According to r2SCAN+rVV10, a top Zr atom (originally bonded to 6 F) carrying 4 Br (the surface has 4 F fewer) on β-ZrF4(-111) (1.80 nm² cell) (remark: a state may be metastable) has a Bader net atomic charge (NAC) of Zr of 2.56 e, a total ligand charge by Bader partitioning of -2.23 e, an outward movement of the Zr atom of 0.33 Å, a shortest Zr-surface bond distance, d_min of 2.05 Å and a residual coordination number of the Zr atom to the surface of 3.